Calculated properties

GGA-PBEsol predicts that a slab cut parallel to the (010) plane of Ru2MoNb3 (~13 Å thick ({110} of the parent cubic lattice), outermost Ru replaced by Rh) has an average nearest-neighbor distance of 2.695 angstrom, a thickness between the outermost atoms of 11.20 angstrom and a separation between a replacement atom and the closest atom in the rest of the thin film of 2.630 angstrom.

r²SCAN gives the (100) surface of La4CoTe2 (I4/mmm) (9.7 Å film) an average nearest-neighbor distance of 2.882 angstrom, a distance between the top and bottom atomic planes of the slab of 8.431 angstrom and a shortest interatomic distance of 2.336 angstrom.

r²SCAN predicts that a (11-20)-oriented surface of Zn4AgAu3 (#166) (6.6 Å thick) has an average nearest-neighbor distance of 2.664 angstrom, a distance between the top and bottom atomic planes of the slab of 4.802 angstrom and a shortest interatomic distance of 2.630 angstrom.

r²SCAN predicts that the (100) surface of TaFeSi (Pnma) (6.1 Å film) has an average nearest-neighbor distance of 2.418 angstrom, a distance between the top and bottom atomic planes of the slab of 5.931 angstrom and a shortest interatomic distance of 2.286 angstrom.

r²SCAN gives the (110) surface of Ni8Cu (I4/mmm) (5.2 Å film) an average nearest-neighbor distance of 2.433 angstrom, a distance between the top and bottom atomic planes of the slab of 3.429 angstrom and a shortest interatomic distance of 2.427 angstrom.

r²SCAN+D3(BJ) predicts that a 2D sheet of ordered SnS1.6Se0.4 (#12) (N = 2 layers) has an average nearest-neighbor distance of 2.582 angstrom, a thickness between the outermost atoms of 9.308 angstrom and an average layer spacing d_avg of 6.026 angstrom.

HSE gives the (11-20) surface of SrUO4 (R-3m) (3.9 Å film) an average nearest-neighbor distance of 2.075 angstrom, a distance between the top and bottom atomic planes of the slab of 2.415 angstrom and a shortest interatomic distance of 1.917 angstrom.

r²SCAN gives a (110)-oriented surface of Sn2AuPd8 (#12) (7.8 Å thick) an average nearest-neighbor distance of 2.656 angstrom, a distance between the top and bottom atomic planes of the slab of 7.330 angstrom and a shortest interatomic distance of 2.616 angstrom.

HSE gives the (010) surface of InGa2As2Sb (Cm) (6.3 Å film) an average nearest-neighbor distance of 2.515 angstrom, a distance between the top and bottom atomic planes of the slab of 4.827 angstrom and a shortest interatomic distance of 2.425 angstrom.

r²SCAN predicts that a (11-20)-oriented surface of Nb2SC MAX phase (4.9 Å thick) has an average nearest-neighbor distance of 2.230 angstrom, a distance between the top and bottom atomic planes of the slab of 3.902 angstrom and a shortest interatomic distance of 2.115 angstrom.

GGA-PBEsol predicts that a slab cut parallel to the (001) plane of Bi3In2Ca2 (~10 Å slab cut parallel to {0001} of the hexagonal parent structure, with Tl occupying the outermost In sites) has an average nearest-neighbor distance of 3.167 angstrom, a thickness between the outermost atoms of 8.279 angstrom and a separation between a replacement atom and the closest atom in the rest of the thin film of 3.173 angstrom.

r²SCAN gives the (001) surface of MnAu5Cu6 (Immm) (17.8 Å film) an average nearest-neighbor distance of 2.652 angstrom, a distance between the top and bottom atomic planes of the slab of 16.04 angstrom and a shortest interatomic distance of 2.606 angstrom.